Simulation summary

- CaMgBi in I4/mmm: r2SCAN energy of formation -0.72 eV/atom
- YSc3O6 in R-3: RPA@r2SCAN energy of formation -3.76 eV/atom
- trigonal C2 Si1 Ti2 V1 in P3m1, no. 156: r2SCAN+SOC energy of formation -0.85 eV/atom
- tetragonal Ba1 Ca2 Pt1 Sr1 in P4/mmm, no. 123: PET-OMat-S (machine-learned potential) energy of formation -0.43 eV/atom
- monoclinic Al2 Ga2 S1 Se4 Te1 in Pm, no. 6: PET-MAD-S 1.6+D3(BJ) (machine-learned potential) energy of formation -0.78 eV/atom
- hexagonal Al2 Hf6 Ni1 in P-62m, no. 189: r2SCAN energy of formation -0.37 eV/atom
- rhombohedral C5 Mo2 Si3 in R3m, no. 160: revTPSS (remark: doubtful: it includes the strain energy of another functional's geometry) energy of formation 0.05 eV/atom
- orthorhombic Al6 As1 P5 in Pmm2, no. 25: PET-OMAD-S (machine-learned potential) energy of formation -0.54 eV/atom
- RbInSbH in P3m1: LDA energy of formation -0.35 eV/atom
- tetragonal Ca2 F2 Li2 Se1 Te1 in P4mm, no. 99: SevenNet-0 (machine-learned potential) energy of formation -2.31 eV/atom
- monoclinic Al2 Cu2 Se3 Te1 in C2, no. 5: PET-MAD-S 1.6 (machine-learned potential) energy of formation -0.66 eV/atom
- triclinic Br5 Ga1 H2 in P1, no. 1: HSE06+D3(BJ) energy of formation -0.76 eV/atom
- tetragonal Ga1 Ta1 Ti1 Zn1 in I-4m2, no. 119: PET-MAD-S 1.6 (machine-learned potential) energy of formation -0.30 eV/atom
- HfSi2C3 in P3m1: r2SCAN energy of formation -0.22 eV/atom
- Ti2Hf3WC3 in P3m1: SOGGA energy of formation -0.56 eV/atom
- tetragonal Mg1 N1 O1 Sc1 in P4/mmm, no. 123: RPA@r2SCAN energy of formation -2.50 eV/atom